| Formula | Symmetry | Case | Method | Remark | Result |
|---|---|---|---|---|---|
| zircon-type ZrSiO$_4$ | - | chromium on the silicon site | r²SCAN with HSE06 band edges | such peaks were too low in GaN; this method missed its lab check on levels | peak emission energy E$_{em}$ for electron capture at charge +1 (if radiative) 3.11 eV |
| wurtzite aluminum nitride | - | germanium-hydrogen pair (Ge$_{\mathrm{Al}}$–H$_{\mathrm{i}}$), charge +1, spin 1/2, about Cs symmetry, nucleus: N with 4 Al at 1.88 to 1.90 Å, 2.29 Å from the atom with the most spin, mean of 2 alike | HSE06 hybrid DFT | this charge is never the stable one | isotropic part of the nitrogen-14 hyperfine tensor 9.05 MHz; axial part b of the ¹⁴N hyperfine interaction (A∥ = a$_{iso}$ + 2b) 3.55 MHz; ¹⁴N NQCC 0.11 MHz; EFG asymmetry parameter η 0.53; N↑ − N↓ in the atom's Voronoi cell 0.063 electrons; N$_s$↑ − N$_s$↓ in the atom's PAW sphere 0.004 electrons |
| α-cristobalite SiO2(101) with 4.9 single silanols per nm² | - | reaction O-SiH3* + HCOOH → O-SiH2(O2CH)* + H2 (co-reactant's ligand exchange; following O-H* + SiH3(NiPr2) → O-SiH3* + HNiPr2; the grafted Si is bonded to one O of the surface), 1.63 nm² cell | r²SCAN+rVV10 | not checked against measurements | reactant adsorption energy (negative if bound) -0.78 eV; energy of reaction ΔE$_r$ (reactants and products both separated) -0.91 eV; E$_{rxn}$ at the preferred site among those considered (non-interacting reactants to non-interacting products) -1.28 eV; energy of reaction with all products still adsorbed, relative to the isolated reactants -0.95 eV; desorption energy of the gas-phase product 0.04 eV |
| diamond cubic silicon | - | germanium-silicon pair (Ge$_{\mathrm{Si}}$–Si$_{\mathrm{i}}$), net magnetization 1 μB (q = +1), 0 μB (q = 0), metastable geometry for q = 0 | HSE06 hybrid DFT | one charge is never the lowest (negative U); it has rearranged away from the named sites | trap level E$_t$ − E$_v$ (1+/0) 0.75 eV; trap depth E$_c$ − E$_t$ (1+/0) 0.39 eV |
| hexagonal niobium nitride | P$\bar{6}$m2, hexagonal | beryllium on the nitrogen site, rich limits from the elemental reference phases or the onset of spontaneous vacancy formation, neglecting secondary compound phases | optB86b-vdW on r²SCAN geometries | not checked against measurements | defect formation energy of dissolved Be, Nb-rich chemical potentials, bulk Be reference 3.25 eV; defect formation energy of dissolved Be, N-rich chemical potentials, bulk Be reference 5.92 eV |
| excess fluorine atom in a-Ru$_{70}$Ta$_{30}$ | - | mean of per-cell values, equilibrium occupation probability of 0.5 for the minimum-energy site, ideal gaseous F$_2$ | r2SCAN meta-GGA | not checked against measurements; the glass itself settled at a site, which makes this unsure; a most stable site has a host atom moved to another place, and a lower one may have been missed; a learned potential made the glass | log10 of the gas pressure in bar at 25 °C -57.8; log10 of the gas pressure in bar at 100 °C -44.5; log10 of the gas pressure in bar at 400 °C -21.0 |
| monoclinic ZrO2 | P21/c | C on O's site, on the O site with 3 Zr neighbours at a mean 2.09 Å, net spin 1 μB at charge +1 and 0 μB at charge 0, in a metastable form at charge 0 | HISS | one charge is never the lowest (negative U); this method missed its lab check | trap level E$_t$ − E$_v$ (1+/0) 4.16 eV; trap depth E$_c$ − E$_t$ (1+/0) 1.98 eV |
| gaseous Te(OiPr)2 | - | name: diisopropoxotellurium | binary-encounter-Bethe (BEB) theory on Hartree-Fock orbitals with an ωB97M-V threshold | not checked against measurements | total EI cross section (70 eV) 23.0 Å²; total EI cross section (100 eV) 22.5 Å²; total EI cross section (200 eV) 17.9 Å²; total EI cross section (500 eV) 10.6 Å²; total EI cross section (1000 eV) 6.42 Å² |
| amorphous ternary oxide containing gallium and zinc in a mole ratio of 1 to 5 | - | 13 O atoms (those within 4 Å of the defect) at an O vacancy holding one H (charge -1; as H on metal; the missing O was bonded to 1 Ga and 2 Zn; nearest metals Ga at 1.5 Å, Zn at 1.5 Å, Zn at 1.9 Å, Zn at 3.1 Å and Zn at 3.2 Å) | r2SCAN meta-GGA | not checked against measurements; a learned potential made the glass; it may ionize in a larger cell; metals trap two of the electrons, and in HSE06 such forms are almost never as stable as charge +1; without the cell's charged background, about 0.2 eV higher per unit of positive charge | mean initial-state ΔE$_B$(O 1s) relative to the same atoms with no defect -0.09 eV |
| silicon vacancy near the interface of HfO$_2$/SiO$_2$ on the (110) surface of Si | - | site coordinated to 4 Si in the Si layer, 2.8 Å below its upper (110) interface with SiO$_2$ (interface 1) | r2SCAN meta-GGA | one site in one model; one charge is only metastable; the same calculation in HSE06 missed its lab check | (0/-1) charge transition level above the Si VBM 1.11 eV; (0/-2) charge transition level above the Si VBM 1.03 eV; (-1/-2) charge transition level above the Si VBM 0.95 eV |
| amorphous ternary oxide containing indium and zinc in a mole ratio of 1 to 1 | - | O atom (bonded to 1 In and 2 Zn; 2.95 Å from the defect) at interstitial H (charge -1; as H on metal; nearest metals Zn at 1.6 Å, In at 2.0 Å, Zn at 2.4 Å, Zn at 2.7 Å and Zn at 3.1 Å) | HSE06 on r²SCAN geometries | such values missed their lab check; a learned potential made the glass; usually not the lowest form at this charge; includes a lasting rearrangement of the glass | ¹⁷O quadrupole coupling C_Q (eQV_zz/h) -4.50 MHz |
| amorphous ternary oxide containing indium and zinc in a mole ratio of 1 to 3 | - | In atom (bonded to 5 O; 2.78 Å from the defect) at interstitial H (charge -1; as a hydroxyl; nearest metals Zn at 2.3 Å, Zn at 2.4 Å, Zn at 2.5 Å, Zn at 2.5 Å and Zn at 2.5 Å) | LAK on r²SCAN geometries | such values missed their lab check, which had only other elements; a learned potential made the glass; it may ionize in a larger cell; metals trap two of the electrons, and in HSE06 such forms are almost never as stable as charge +1 | ¹¹⁵In nuclear quadrupole coupling constant (C_Q) 349 MHz |
| Ga adatom on Ta(110) | - | - | RPBE | the same calculation in r2SCAN+rVV10 missed its lab check on barriers | activation energy for adatom hopping along the easiest direction 0.308 eV |
| aqueous complexation reaction [Ce(H$_2$O)$_8$]³⁺ + C$_6$H$_4$NO$_2$⁻ = [Ce(C$_6$H$_4$NO$_2$)(H$_2$O)$_7$]²⁺ + H$_2$O | - | ligand, in any protonation state: picolinate | LC-ωPBE-D3(BJ)/SMD//B3LYP-D4 with no outer waters | the same calculation in ωB97M-V/SMD missed its lab check; the method's mean absolute error on like measurements is 10.4 log units | log K for binding at 25 °C 8.3 |
| substitutionally doped TiO$_2$ (α-PbO$_2$ prototype, 16 formula units) with P occupying 1 of the Ti sites and N occupying 1 of the O sites | - | lowest-energy configuration found, zero stress | r²SCAN+rVV10 | this method missed its lab check; the rutile cell is partly reconstructed; the rutile cell can't hold a distortion that may lower it; these methods wrongly put other TiO2 phases below rutile; the α-PbO2-type cell's phonons weren't tested | energy difference ΔE relative to the rutile structure 2.2 meV per formula unit |
| N-terminated ε-TaN(10$\bar{1}$1) surface with one N atom 0.8 Å below it replaced by Mo | - | Mo moves off-site on relaxation | BEEF-vdW on rescaled rev-vdW-DF2 geometries | the same calculation in rev-vdW-DF2 missed its lab check on pure metals | substitution energy of Mo for N, Mo from solid Mo, N returned to gaseous NH$_3$ minus 3/2 H$_2$ 2.68 eV |
| InGaZnO$_4$ in the amorphous state | - | reaction In-O + H2 → In-H + H-O of one molecule with one In-O bond, for one 2.19 Å In–O linkage taken as typical, its attacked In having 6 bonds to O and its outgoing O bridging 4 In at 108°, 112° and 139° to the linkage | r²SCAN on r²SCAN+rVV10 geometries | the same calculation in r2SCAN+rVV10 missed its lab check on reaction energies; a learned potential made the glass; other bonds change too; the search is unsure in glasses with a metal; reducing the cations instead may be far more favourable | Δ$_r$E relative to the infinitely separated molecule and glass, negative if exoergic 1.43 eV |
| 4H-silicon carbide | P6$_3$mc, hexagonal | silver interstitial, polytype 4H, defect charge 0, total spin 1/2, point group close to Cs | r²SCAN on HSE06 geometries | this charge is never the stable one | total spin population on the Ag atoms 0.01 electrons; total spin population on the C atoms 0.40 electrons; total spin population on the Si atoms 0.58 electrons |
| gaseous CrO2Cl2 | - | name: dichlorodioxochromium | binary-encounter-Bethe (BEB) theory on G0W0 levels//ωB97X-D3(BJ) | not checked against measurements | total EI cross section (15 eV) 1.00 Å²; total EI cross section (20 eV) 3.77 Å²; total EI cross section (30 eV) 7.65 Å²; total EI cross section (50 eV) 11.2 Å²; total EI cross section (70 eV) 12.2 Å²; total EI cross section (100 eV) 12.2 Å² |
| the reaction AlH3(N(CH3)3)* → AlH2(N(CH3)3)* + H* on Mo(110) precovered with 3.6 N(CH3)2 per nm² | - | 1.12 nm² cell | optB88-vdW//rev-vdW-DF2 | the same calculation in rev-vdW-DF2 missed its lab check on clean surfaces' barriers; the layer rearranges into a higher form than its reference, and a lower one may exist; it may split as it lands | energy barrier for the surface reaction from the adsorbed initial state 0.05 eV |
| amorphous ternary oxide containing indium and gallium in a mole ratio of 3 to 1 | - | O atom (of a hydroxyl; neighbours Ga at 1.91 Å (which has 4 O), In at 2.23 Å (6 O); H at 0.995 Å; 1.0 Å from the defect) at interstitial H (charge -1; as a hydroxyl; nearest metals Ga at 2.3 Å, In at 2.7 Å, In at 2.8 Å, In at 2.9 Å and In at 3.1 Å) | r2SCAN meta-GGA | such values missed their lab check; a learned potential made the glass; metals trap two of the electrons, and in HSE06 such forms are almost never as stable as charge +1; includes a lasting rearrangement of the glass; the sign means little, as η is near 1 | ¹⁷O quadrupole coupling C_Q (eQV_zz/h) -3.32 MHz; EFG asymmetry parameter η 0.93 |
| polar o-HfO$_2$ with 6.25% of the cations replaced by Ti | - | biaxially strained (+2%) (001) film, single Hf$_{30}$Ti$_2$O$_{64}$ SQS, coherent polarization reversal through the tetragonal structure | DFT (PBEsol) | not checked against measurements; the tetragonal structure is no minimum here, so the path may pass by others | ΔE between final and initial polarization states, E$_{final}$ − E$_{initial}$, with dopants kept on their original sites 2.4 meV per formula unit; P$_s$ = ΔP/2 along the c axis 44.6 μC/cm² |
| monoclinic gallium(III) oxide | - | carbon-titanium pair (C$_{\mathrm{O}}$–Ti$_{\mathrm{Ga}}$), charge 0, spin 1/2, on the Ga site with 6 O at a mean 2.00 Å and the O site with 3 Ga at a mean 1.87 Å, about Cs symmetry, nucleus: O with 2 Ga at 1.85 to 2.00 Å and 1 Ti at 1.92 Å, 2.89 Å from the atom with the most spin, mean of 2 alike | PBEsol on HSE06 geometries | this charge is never the stable one; the sign means little, as η is near 1 | ¹⁷O quadrupole coupling constant 3.51 MHz |
| interstitial H near the interface of SiO2 on Si(111) | - | 0.8 Å into the amorphous SiO2 from interface 2, bonded to 1 O at charge +1, bonded to 1 Si at charge -1 | HSE06 hybrid DFT | one site in one model; its rebonding leaves an atom further out short of a bond; this method missed its lab check | spacing of the (q/q−1) and (q+1/q) charge transition levels, U_eff = ε(q/q−1) − ε(q+1/q), at q = 0 -0.01 eV |
| Hf$_2$Si$_2$O$_5$N$_2$ in the amorphous state | - | reaction Hf-N + H2 → Hf-H + H-N of one molecule with one Hf-N bond, at one 2.05 Å bond picked for a low product, with the attacked Hf bonded to 3 N and 3 O, and the leaving N to 1 Si and 2 Hf at angles of 116° and 130° to the bond, in the product | r²SCAN+rVV10 | a learned potential made the glass; other bonds change too; the attacked bond doesn't fully break | q$_{Bader}$(attacked Hf) 2.53 e; net Bader charge on the departing N -1.82 e; Bader effective charge of the attacking H atom from the molecule -0.56 e; net atomic charge of the transferred H from Bader analysis 0.45 e |
| amorphous InGaZnO_x (In/Ga/Zn molar ratio 2/1/3) | - | O atom (bonded to 1 In and 2 Ga at 1.82 to 2.10 Å), defect-free, melt-quenched sample 5 | HSE06 on r²SCAN geometries | such values missed their lab check; a learned potential made the glass | ¹⁷O quadrupole coupling C_Q (eQV_zz/h) 3.96 MHz |
| wurtzite GaN | P63mc | Ca on Ga's site next to Ca on Ga's site, charge -1, spin 1/2, about Cs symmetry, nucleus: Ga with 4 N at 1.94 to 1.96 Å, 3.36 Å from the atom with the most spin | r²SCAN on HSE06 geometries | the isotropic part lacks core polarization; in a test radical the isotropic part was over 25% off the all-electron value | ⁶⁹Ga isotropic hyperfine coupling -12.7 MHz; ⁶⁹Ga anisotropic hyperfine parameter b (A∥ = a + 2b) 0.52 MHz |
| initially bare Si-Co-Si-trilayer-terminated CoSi$_2$(111) after adsorption of 16.4 O per nm² | - | reaction 1/2 O2(g) → O(surface), 1.10 nm² supercell | RPBE//r²SCAN+rVV10 | not checked against measurements; a rebuilt layer, which a real surface needn't reach; the slab may be too thin | average reaction energy from zero to this coverage -3.58 eV; mean energy change of the reaction on going from 12.8 nm⁻² to this coverage -3.77 eV |
| monoclinic hafnia | - | tungsten-vacancy pair (W$_{\mathrm{Hf}}$–V$_{\mathrm{Hf}}$), q = -3, S = 1/2, approximately C1 symmetry | PBEsol on HSE06 geometries | - | total spin population on the Hf atoms 0.08 electrons; total spin population on the O atoms 0.27 electrons; total spin population on the W atoms 0.65 electrons |
| interstitial H in amorphous In-W oxide (In:W = 5:1) | - | charge -1, with H bonded to In at 1.93 Å, In at 2.10 Å, In at 2.17 Å, and 2.41 Å from the nearest O | r2SCAN meta-GGA | a learned potential made the glass; this method's wavenumbers just missed their lab check | top harmonic frequency among the H vibrations 1311 cm^-1; Bader net charge on hydrogen -0.49 e |
| orthorhombic (Pca2_1) HfO$_2$(111) ferroelectric capacitor with Ru(0001) electrodes at zero bias | - | 6 cation planes thick, hcp Ru strained to fit the film, abrupt single-domain model, polarization counted from cubic fluorite, with 1/2 O removed for each outermost cation at its top interface, polarized toward the top interface, at the interface that the polarization points away from | r²SCAN+rVV10 | not checked against measurements | areal density of O(film)–Ru(electrode) contacts 11.1 per nm²; d$_{min}$(O_film–Ru_electrode) 1.98 Å; average O(film)–Ru(electrode) contact distance 2.21 Å; areal density of Hf(film)–Ru(electrode) contacts 33.4 per nm²; d$_{min}$(Hf_film–Ru_electrode) 2.95 Å; average Hf(film)–Ru(electrode) contact distance 3.43 Å |
| gas-phase protolysis TaHCp2(OH)2 + H2O → TaCp2(OH)3 + H2 | - | - | r²SCAN-D4//ωB97X-D3(BJ) | the same calculation in ωB97M-V missed its lab check on transition metals' reaction enthalpies | enthalpy change from reactants to products at 298 K -74.0 kJ mol⁻¹ |